1. Cu7Si (Fm-3m): r²SCAN+rVV10 Wulff shape elongation 1, ECS flatness 1, percentage area of the main crystallographic form in the equilibrium habit 55 %, ⟨γ⟩_Wulff 1.825 J m-2, formation energy of a 5 nm nanoparticle 0.121 eV atom⁻¹, Wulff crystal sphericity 0.94
2. ε-cobalt monosilicide: r2SCAN ρ 6.86 g/cm³, decomposition energy ΔE<sub>d</sub> (compound minus competing phases) -105 meV per atom, cohesion energy 5.18 eV atom⁻¹, Fermi-level density of states 0.14 per eV per atom; vs experiment: density = 6.57 g/cm³